Calculated properties

r²SCAN gives tetragonal ZnIr4Ca2P3 (P-4m2) a principal component of the electric field gradient at the calcium site of 1.34 ×10²¹ V/m², a calcium electric field gradient (EFG) asymmetry parameter of 0.12, an unsigned quadrupole coupling constant (QCC) of Ca of 1.32 MHz, a highest Ca NQR frequency of 0.282 MHz, a principal component of the electric field gradient at the zinc site of -0.13 ×10²¹ V/m² and a zinc electric field gradient (EFG) asymmetry parameter of 0.00.
r²SCAN predicts that hexagonal Ga3NiCo2Hf3 (P-62m) has a principal component of the electric field gradient at the hafnium site of 13.1 ×10²¹ V/m², a hafnium electric field gradient (EFG) asymmetry parameter of 0.21, an unsigned quadrupole coupling constant (QCC) of Hf of 1066 MHz, a highest Hf NQR frequency of 227 MHz, a principal component of the electric field gradient at the cobalt site of 9.06 ×10²¹ V/m² and a cobalt electric field gradient (EFG) asymmetry parameter of 0.00.
r²SCAN gives Y2TaRu5Si2 (P4/mbm) a principal component of the electric field gradient at the silicon site of 0.36 ×10²¹ V/m² and a silicon electric field gradient (EFG) asymmetry parameter of 0.52.
r²SCAN+U predicts that monoclinic Nb2CuSr3O9 (C2/m) has a principal component of the electric field gradient at the copper site of -20.0 ×10²¹ V/m², a copper electric field gradient (EFG) asymmetry parameter of 0.03, an unsigned quadrupole coupling constant (QCC) of Cu of 106 MHz, a highest Cu NQR frequency of 53.1 MHz, a principal component of the electric field gradient at the niobium site of -1.64 ×10²¹ V/m² and a niobium electric field gradient (EFG) asymmetry parameter of 0.39.
r²SCAN gives triclinic NbTi3Hf (P-1) a principal component of the electric field gradient at the hafnium site of 7.77 ×10²¹ V/m², a hafnium electric field gradient (EFG) asymmetry parameter of 0.42, an unsigned quadrupole coupling constant (QCC) of Hf of 633 MHz, a highest Hf NQR frequency of 133 MHz, a principal component of the electric field gradient at the niobium site of -4.07 ×10²¹ V/m² and a niobium electric field gradient (EFG) asymmetry parameter of 0.60.
r²SCAN gives Ca2MnP2 (Ibam) a principal component of the electric field gradient at the calcium site of -1.38 ×10²¹ V/m², a calcium electric field gradient (EFG) asymmetry parameter of 0.44, an unsigned quadrupole coupling constant (QCC) of Ca of 1.36 MHz, a highest Ca NQR frequency of 0.287 MHz, a principal component of the electric field gradient at the manganese site of 1.87 ×10²¹ V/m² and a manganese electric field gradient (EFG) asymmetry parameter of 0.71.
r²SCAN+U predicts that CsSrPuCl6 (P-31c) has a principal component of the electric field gradient at the cesium site of -1.05 ×10²¹ V/m², a cesium electric field gradient (EFG) asymmetry parameter of 0.43, an unsigned quadrupole coupling constant (QCC) of Cs of 0.087 MHz, a highest Cs NQR frequency of 0.018 MHz, a principal component of the electric field gradient at the strontium site of 1.83 ×10²¹ V/m² and a strontium electric field gradient (EFG) asymmetry parameter of 0.28.
r²SCAN gives tetragonal Ru3MoV2 (P4/mmm) a principal component of the electric field gradient at the vanadium site of 1.40 ×10²¹ V/m², a vanadium electric field gradient (EFG) asymmetry parameter of 0.00, an unsigned quadrupole coupling constant (QCC) of V of 1.76 MHz and a highest V NQR frequency of 0.378 MHz.
r²SCAN gives monoclinic Pd2Ni2TiZrHfAs4 (Pm) a principal component of the electric field gradient at the hafnium site of -8.75 ×10²¹ V/m², a hafnium electric field gradient (EFG) asymmetry parameter of 0.20, an unsigned quadrupole coupling constant (QCC) of Hf of 713 MHz, a highest Hf NQR frequency of 152 MHz, a principal component of the electric field gradient at the zirconium site of -5.54 ×10²¹ V/m² and a zirconium electric field gradient (EFG) asymmetry parameter of 0.79.
r²SCAN predicts that Hf4Rh7Sn6 (Im-3m) has a principal component of the electric field gradient at the hafnium site of 39.8 ×10²¹ V/m², a hafnium electric field gradient (EFG) asymmetry parameter of 0.00, an unsigned quadrupole coupling constant (QCC) of Hf of 3239 MHz, a highest Hf NQR frequency of 694 MHz, a principal component of the electric field gradient at the tin site of 3.51 ×10²¹ V/m² and a tin electric field gradient (EFG) asymmetry parameter of 0.00.
r²SCAN gives Y3Ga9Al2 (Immm) a principal component of the electric field gradient at the aluminum site of -1.22 ×10²¹ V/m², an aluminum electric field gradient (EFG) asymmetry parameter of 0.52, an unsigned quadrupole coupling constant (QCC) of Al of 4.34 MHz and a highest Al NQR frequency of 1.24 MHz.
r²SCAN predicts that monoclinic Zn8Cu5Mn (C2) has a principal component of the electric field gradient at the manganese site of 6.61 ×10²¹ V/m², a manganese electric field gradient (EFG) asymmetry parameter of 0.21, an unsigned quadrupole coupling constant (QCC) of Mn of 52.7 MHz and a highest Mn NQR frequency of 15.7 MHz.